First-principles data

PBEsol predicts that the rhombohedral Y4SeS2 (11-20) surface in R-3m (5.8 Å slab) has a work function of 2.86 eV. PBEsol gives the orthorhombic GdVO3 (001) surface in Pnma (7.9 Å slab) (remark: not the ground state) a work function of 3.17 eV.